Simulation summary

At the RPBE level, Sc diffusion along the coincidence interface of Rh(111) with Al-terminated α-Al2O3(0001) (surface cell ratio 3:1, misorientation 30°, ε1 = -2.2% and ε2 = -2.2% in Al2O3) (remark: the same calculation in r2SCAN missed its lab check; an idealized interface; the cell's two interfaces act on each other across the thin layer) shows a Sc_Rh–V_Rh pair migration barrier along [-101] of 1.82 eV and a Sc_Rh–V_Rh pair migration barrier along [1-21] of 1.82 eV.
At the DFT-r2SCAN level, Fe-doped wurtzite AlN with Fe on 8.33% of cation sites (σ = 0, Al44Fe4N48 SQS (one configuration), lowest path found for P reversal of 48 f.u., no constraint on the path) (remark: not checked against measurements) shows a ΔE_sw (switching barrier) of 87.7 meV per formula unit.
At the PBE0-D3(BJ)//ωB97X-D3(BJ) level, the gas-phase dissociation Hf(NiPr2)(OMe)3 → Hf(NiPr2)(OMe)2 + OCH3 (remark: not checked against measurements) shows a D_0 of 4.93 eV.
At the HSE06 ΔSCF level, an O atom (bonded to 1 H at 1.00 Å, 1 Al at 1.91 Å and 2 Zn at 2.02 Å; bonded to the added H; 0.5 Å into the amorphous InGaZn4O7 from the interface) at W on Zn's site with added H (charge +5; 1.9 Å into the amorphous InGaZn4O7 from the interface) in a stack of a-Al2O3-coated a-InGaZn4O7 (remark: atoms' shifts narrowly missed their lab check; one small model of the interface; includes a wider rearrangement of the stack; an unsure alignment) shows a defect-induced shift in the O 1s binding energy of the same atom of 1.85 eV.
According to RPBE ΔSCF on r2SCAN+rVV10 geometries, a C atom (bonded to 2 H, C and I) of intact adsorbed EtI on bare W(110) surface (coverage = 0.88/nm2) (remark: its lab check passed, but had no case like this; at best metastable, as a reacted form is lower) has a C 1s binding energy (referenced to the Fermi level, calibrated to one measured line) of 283.97 eV.
At the DFT-HSE06 level, Ta replacing Hf adjacent to Zr replacing Hf in ferroelectric orthorhombic HfO2 (charge 0, spin 1/2, about C1 symmetry, nucleus: Hf with 7 O at 2.04 to 2.24 Å, 3.5 Å from the atom with the most spin) (remark: hardly checked against measurements for such a metal; the electron may be partly the host's own; the isotropic part lacks core polarization) shows an isotropic hyperfine coupling constant of ¹⁷⁷Hf of 7.86 MHz and an axial part (A∥ − A_iso)/2 of the ¹⁷⁷Hf hyperfine tensor of 0.26 MHz.
At the level of a mean-field microkinetic model on r2SCAN+rVV10//rev-vdW-DF2 (worse than guessing on published processes), Mo growth on Mo(111) by thermal ALD, half-cycle A: MoOCl4, half-cycle B: SiH4 (doses: 10 Pa for 2 s then 100 Pa for 10 s, with 5 s purges) (remark: this model missed its lab check; some by-products' volatility is assumed; etching; that may be false, as this functional puts deposition too far uphill) shows a net Mo atom uptake per ALD cycle at 300 °C of -0.40 atoms/nm² and a net Mo atom uptake per ALD cycle at 400 °C of -2.1 atoms/nm².
At the ωB97M-V/SMD//B3LYP-D4 level, the aqueous reaction between the HF2⁻ anion and SiF3-CH2Si(OH)3 (a cluster analogue of SiC or SiCO) that breaks the Si–C linkage (plus 3 explicit H2O, etchant conc. 1 M, proceeding associatively) (remark: this method missed its lab check) shows an E_el(product complex) − E_el(separated reactants) of -216.6 kJ/mol.
According to r2SCAN+rVV10, a C atom (in a molecule with no bond to the surface; bonded to 3 H and C) of intact adsorbed Si(nPr)(OMe)3 on β-Si3N4(0001) with 6.0 NH2 and 6.0 NH per nm² (coverage 0.67 per nm²) has a bond distance R(C–H) of 1.09 Å, a C–C bond length of 1.52 Å and a vertical offset Δz from the highest non-H atom of the pre-adsorption surface of 2.7 Å.
According to HISS, Cu replacing Ti in anatase TiO2 (I41/amd, No. 141) (net magnetization 5 μB (q = +2), 4 μB (q = +1)) (remark: the same atoms are lower as another defect; a lower electronic state was found; the host also self-traps holes; such values missed their lab check) has a vertical photoionisation energy for hole release from charge state +2 of 2.27 eV.
At the r2SCAN molecular dynamics level, the Al recoil in AlAs (F-43m, No. 216) (one simulation of a primary knock-on atom with 4 bonds to arsenic, 0 K cell of 144 atoms, launched with 24.8 eV roughly 3° off [111] and 3° from head-on toward a bonded neighbor, launch line passing 0.1 Å from the arsenic atom 2.5 Å ahead) shows a residual Al vacancy count of 1, a residual As vacancy count of 1, a number of displaced atoms remaining (interstitial, off-site or antisite) of 3, a number of same-species replacements of 0.00 and a final PKA displacement of 4.8 Å.
At the r2SCAN molecular dynamics level, the recoil ejection of O from the surface of initially clean Cu(111) with 6.1 O atoms added per nm² (topmost O, bonded to 3 Cu atoms of the slab, initial velocity along the outward normal, 0.66 nm² supercell, T = 0 K) (remark: not checked against measurements) shows an estimated asymptotic outward kinetic energy of O for an initial recoil energy of 4.79 eV of 0.11 eV and an estimated asymptotic outward kinetic energy of O for an initial recoil energy of 6.568 eV of 1.98 eV.
According to r2SCAN+rVV10, wurtzite GaN with 8.33% Ca and 8.33% Zr on the cation sublattice (film orientation (0001), biaxial strain -2%, one Ga40Ca4Zr4N48 SQS, switching path: uniform, via layered hexagonal) (remark: not checked against measurements) has a ΔE_sw (switching barrier) of 532.1 meV per formula unit, an energy of the polarization-reversed state with respect to the starting state, for a fixed dopant arrangement of 14.7 meV per formula unit and a spontaneous polarization P_s (half the switched charge along c) of 132.2 μC/cm².
According to DFT-HSE06, antisite C on the Si sublattice adjacent to F replacing C in 4H-SiC (4H polytype, charge +2, spin 1/2, on the hexagonal site of Si and the quasi-cubic site of C, about Cs symmetry, nucleus: C with 1 C at 1.57 Å and 3 Si at 1.92 to 1.97 Å, 1.57 Å from the atom with the most spin) has an isotropic ¹³C hyperfine coupling constant of -24.1 MHz, an axial component b of the carbon-13 hyperfine tensor (A∥ = a + 2b) of -0.79 MHz, a spin density integrated over the atom's Voronoi cell of 0.004 electrons, a PAW-sphere s spin population of the atom of -0.004 electrons and a p-projected spin magnetization within the atom's PAW sphere of -0.013 electrons.
At the rev-vdW-DF2 on r2SCAN+rVV10 geometries level, the reaction In-O + H2 → In-H + H-O of one molecule with one In-O bond in amorphous InGaZnO4 (at one 2.26 Å bond picked as typical, with the attacked In bonded to 6 O, and the leaving O to 2 Zn and 2 In at angles of 90°, 99° and 132° to the bond) (remark: the same calculation in r2SCAN+rVV10 missed its lab check on reaction energies; a learned potential made the glass; other bonds change too; the search is unsure in glasses with a metal; reducing the cations instead may be far more favourable) shows an overall reaction energy from the free gas molecule and guest-free glass to the product (negative if downhill) of 1.28 eV.
According to DFT-HSE06, F replacing O adjacent to N replacing O in tetragonal GeO2 (charge +1, spin 1/2, about C2v symmetry, nucleus: O with 3 Ge at 1.88 to 1.92 Å, 2.7 Å from the atom with the most spin, mean of 4 alike) has a Fermi contact hyperfine coupling a_iso of ¹⁷O of -1.45 MHz, an anisotropic part b of the ¹⁷O hyperfine interaction (A∥ = a_iso + 2b) of -2.35 MHz, a ¹⁷O C_Q of 7.70 MHz, an EFG asymmetry parameter η of 0.07, a spin density integrated over the atom's Voronoi cell of 0.010 electrons and a p-projected spin magnetization within the atom's PAW sphere of 0.009 electrons.
At the harmonic transition-state theory on optB88-vdW//rev-vdW-DF2 level, Ta(NH)I4* → Ta(HI)NI3* on the N-terminated ε-TaN(10-11) surface (remark: the same calculation in rev-vdW-DF2 missed its lab check on barriers; the path's real top is probably higher; probably too high; only an estimate, as no saddle converged) shows a log10 of the forward rate coefficient in s⁻¹ at 200 °C of -1.2, a log10 of the forward rate coefficient in s⁻¹ at 300 °C of 1.6, a log10 of the forward rate coefficient in s⁻¹ at 400 °C of 3.6 and a log10(k_rev/s⁻¹) at 300 °C of 11.2.
According to DFT-HSE06, Ge replacing Y adjacent to a missing O atom in cubic Y2O3 (Ia-3, No. 206) (charge -2, spin 1/2, on the Y site with 6 O at a mean 2.28 Å, about C1 symmetry, nucleus: Ge with 1 O at 1.93 Å and 1 Y at 2.94 Å, part of the defect and with the most spin) (remark: the isotropic part lacks core polarization) has an a_iso(⁷³Ge) of -90.2 MHz and an anisotropic ⁷³Ge hyperfine coupling constant b (A∥ = a + 2b) of -29.8 MHz.
According to harmonic transition-state theory on RPBE//rev-vdW-DF2, the reaction H2* + Cl* → HCl* + H* on Al/Cu-terminated θ-CuAl2(101) has a log10 of the forward rate constant in s⁻¹ at 200 °C, per site at unit coverages of -3.6, a log10 of the forward rate constant in s⁻¹ at 300 °C, per site at unit coverages of -1.3, a log10 of the forward rate constant in s⁻¹ at 400 °C, per site at unit coverages of 0.2 and a log10 of the reverse rate constant in s⁻¹ at 300 °C, per site at unit coverages of 10.1.
According to HSE06 on r2SCAN+rVV10 geometries, layered hexagonal (held flat) AlN with Si on 6.25% of the cation sites and compensating vacancies on 2.08% of the cation sites (clamped to the wurtzite phase's (0001) plane at +3% biaxial strain, one quasi-random Al44Si3N48 cell) (remark: not checked against measurements) has a highest occupied eigenvalue with the wurtzite film's set to zero (anion alignment) of 0.10 eV and a conduction band minimum relative to that of the wurtzite film, aligned at the anions of 0.84 eV.
At the RPBE//r2SCAN+rVV10 level, the reaction LaBr* + Cl* + HBr(g) → LaBr2* + HCl(g) at a top La atom (originally bonded to 8 Cl) on (10-10)-oriented LaCl3 surface (1.96 nm² slab cell) (remark: not checked against measurements) shows a ligand-uptake reaction energy of -0.04 eV.
According to DFT-r2SCAN, Zn replacing Ga adjacent to a missing Ga atom in alpha-GaN (net magnetization 1 μB (q = +1), 0 μB (q = 0)) (remark: the same atoms are lower as another defect) has a generalized coordinate change ΔQ, charge states +1/0 of 1.53 amu^½ Å and a largest atomic displacement between the +1 and 0 charge states of 0.11 Å.
At the rev-vdW-DF2 level, the transition state for diffusion of B into the Al/Rh-terminated RhAl(110) surface (1.3 B atoms/nm², between its most stable site up to 2.15 Å deep and that 2.15 to 4.3 Å deep) shows a vertical offset of B above the highest atoms of the clean substrate of -3.02 Å, a d_min(B–Rh) of 1.93 Å, a d_min(B–Al) of 2.06 Å and a Bader effective charge of B of -0.48 e.
At the LAK on r2SCAN geometries level, an In atom (bonded to 5 O at 2.07 to 2.26 Å) in amorphous oxide with a metal composition of In:Ga:Zn = 2:1:3 (sample 7, generated by quenching, no defect introduced) (remark: such values missed their lab check, which had only other elements; a learned potential made the glass) shows a ¹¹⁵In quadrupolar coupling constant C_Q of 173 MHz.